Calculated properties

Pr3Si2S8Br (C2/c), (20-1) surface
functional: r²SCAN
surface energy: 0.39 J/m^2

Ti11Se4 (C2/m)
functional: r²SCAN
calculated band gap: 0.00 eV

Cu₃InTe₄ (P-4m2)
functional: r²SCAN
modulus of rigidity (G): 15 GPa
E-modulus: 41 GPa

Ag₁₆F₅₆Ga₇Mg₈Sb (C2/m)
functional: HSE
calculated band gap including spin-orbit coupling: 3.49 eV

Cs₄Ge₃I₁₀ (I4/mmm), V_Ge⁰
functional: r²SCAN+rVV10
change in total supercell magnetisation on introducing a vacancy: 0.00 Bohr magnetons

MgTe₃Zn₂ (Cc), La_Zn
functional: the study of a defect in HSE06 (with r²SCAN+rVV10's lattice and size correction)
defect acceptor ionization energy E_A − E_V calculated with HSE06: 2.23 eV
min(E_T − E_V, E_C − E_T) for the deepest defect level in HSE06: 0.36 eV
HSE06 lanthanum donor ionization energy: 0.36 eV

O₈Ti₃Zn₂ (P4₃32)
functional: r²SCAN
volumetric mass density: 4.55 g/cm^3
energy relative to the most stable decomposition products: -12 meV atom⁻¹
atomization energy per atom: 5.88 eV per atom
experimental value: density 4.52 g/cm³ (ordered spinel, X-ray density)

P₂S₈Zn₃ (P-4n2)
functional: r²SCAN
volumetric mass density: 3.06 g/cm^3
energy relative to the most stable decomposition products: -4 meV atom⁻¹
atomization energy per atom: 3.26 eV per atom

beta1-InMg₃
functional: r²SCAN
mean formation energy of a set of vacancies: 0.69 eV

Br₈CdK₆ (Fm-3m), (100) face
functional: r²SCAN+rVV10
semilocal electron affinity χ = E_vac − E_C: 2.39 eV
semilocal IP: 6.38 eV

BMgRu (P6₂22)
functional: r²SCAN+rVV10
cell volume per atom: 13.4 A^3/atom

InS₂Sc (P6₃/mmc)
functional: HSE
calculated E_g (direct): 2.21 eV
calculated band gap including spin-orbit coupling: 0.90 eV

HfMoTc (Cmcm), (041) face
functional: r²SCAN
work function Φ: 3.79 eV

CaLaMg (P4/nmm)
functional: r²SCAN+rVV10
volumetric mass density: 3.32 g/cm^3
energy relative to the most stable decomposition products: 23 meV atom⁻¹
atomization energy per atom: 2.81 eV per atom
DOS at the Fermi level: 0.79 per eV per atom

SmOI (P4/nmm)
functional: HSE06+D3
formation enthalpy: -2.94 eV per atom

tetragonal calcium tungsten oxide, (001) face
functional: HSE06, as a correction to r²SCAN
HSE06 electron affinity: 2.86 eV
IP (HSE06, most stable facet): 8.69 eV

GaSbTeZn (R3m)
functional: r²SCAN+rVV10
modulus of rigidity (G): 30 GPa
E-modulus: 76 GPa

As₇Ca₈F₈Mg₈O₃₂P (C2), (110) face
functional: r²SCAN
surface energy: 1.05 J/m^2

Ag2CdGeTe3Se (Cm)
functional: r²SCAN+rVV10
volumetric mass density: 5.94 g/cm^3
energy relative to the most stable decomposition products: 26 meV atom⁻¹
atomization energy per atom: 2.93 eV per atom

Cu₂OSc₆ (C2/m)
functional: r²SCAN
remark: the magnetic order is undecided
magnetization M: 0.12 μB/atom

B₄BaS₇ (Pmn2₁), Cuᵢ
functional: r²SCAN+rVV10
Cu binding energy (one added atom): -2.97 eV
relaxation volume of one Cu interstitial: 21.2 Å³
Δμ_tot of the cell upon incorporation of a single Cu atom: 1 Bohr magnetons

zinc-blende GeSn, (111) face
functional: r²SCAN+rVV10
surface energy: 1.15 J/m^2

Al₂LaZn₂ (I4/mmm)
functional: r²SCAN
volumetric mass density: 5.46 g/cm^3
energy relative to the most stable decomposition products: -35 meV atom⁻¹
atomization energy per atom: 3.32 eV per atom
DOS at the Fermi level: 0.30 per eV per atom

Sr2PdGa (R3m)
functional: r²SCAN+rVV10
bulk modulus B: 23 GPa

Cs₂GdI₆Na (Fm-3m)
functional: r²SCAN
cell volume per atom: 46.6 A^3/atom

iron orthoniobate (FeNbO₄) (C2/m)
functional: r²SCAN+rVV10
formation enthalpy: -2.43 eV per atom

Al₃PdSr₂ (Cm)
functional: r²SCAN
formation enthalpy: -0.48 eV per atom

MoSi2-type PdZr₂, V_Pd⁰
functional: r²SCAN with the RPA's correction
Pd vacancy formation energy with RPA correction: 2.43 eV

Ag₂BaMg₉ (I4₁/amd), (112) face
functional: r²SCAN
work function Φ: 3.35 eV

BaMg₂O₃ (Immm)
functional: r²SCAN, Reuss's bound at 300 K
bulk modulus in the Reuss approximation at room temperature from the r2SCAN meta-GGA: 110.0 GPa

Cu₂₈La₃NbO₄₈ (P1)
functional: r²SCAN+U
maximum on-site magnetic moment: 0.86 Bohr magnetons
μ_0M: 0.03 T

BaHf₄O₁₂Sr₃ (P4/mmm)
functional: HSE
formation enthalpy: -3.43 eV per atom